Calculated properties

With r²SCAN+rVV10, we obtain for one Kr atom in amorphous phase of SnO<sub>2</sub> (most stable site in a single supercell, center 2.28 Å from the nearest unperturbed host atom, shortest guest–host distance d(Kr–O) = 2.65 Å, static) (remark: a learned potential made the glass) a q<sub>Bader</sub>(Kr) of 0.02 e, a maximum host-atom displacement of 0.58 angstrom and a strain energy E<sub>strain</sub> of the host glass of 0.65 eV.